Task: estimate the r²SCAN result for Ag$_2$InBS$_4$ [I$\bar{4}$].
Answer: volume 20 Å³/atom